Calculated properties

Ta(NtBu)(NEt2)3 adsorbed on amorphous HfO2 with 6.7 OH per nm², associative (non-dissociative) adsorption at 0.42 nm⁻² | r²SCAN+rVV10 (remark: not checked against measurements; one small patch, and a learned potential made the glass; at best metastable, as a reacted form is lower in r2SCAN+rVV10) | adsorbate binding energy E$_{b}$ (more negative = stronger binding) -1.52 eV
NH2 adsorbed on amorphous Al2O3 with 7.2 F per nm², coverage 0.90 per nm², intact | ωB97M-V//r²SCAN+rVV10 (remark: not checked against measurements; one small patch, and a learned potential made the glass; the surface is metastable, as it has a lower form) | adsorbate binding energy E$_{b}$ (more negative = stronger binding) -1.42 eV
SiMe4 adsorbed on dried amorphous SiO2, with strained, exposed Si and 1.4 free OH per nm², coverage 0.69 per nm², intact | ωB97M-V//r²SCAN+rVV10 (remark: the same calculation in r2SCAN+rVV10 missed its lab check; one small patch, and a learned potential made the glass; the surface is metastable, as it has a lower form) | adsorbate binding energy E$_{b}$ (more negative = stronger binding) -0.54 eV
HfCl4 adsorbed on Si(100)-(2×1), with one Br on each dimer atom, coverage 0.85 per nm², intact | rev-vdW-DF2//r²SCAN+rVV10 (remark: not checked against measurements) | adsorbate binding energy E$_{b}$ (more negative = stronger binding) -0.31 eV